We ran SOGGA11 on VNi in No. 123 and found that its elastic Debye temperature is 451.0 K.
When Ga3Al3Te2SeS3 in No. 157 is calculated with M06-SX (remark: doubtful: it includes the strain energy of another functional's geometry), the energy of mixing from GaAlTeS and GaAlSeS in the P3m1 structure is -1.432 meV/atom.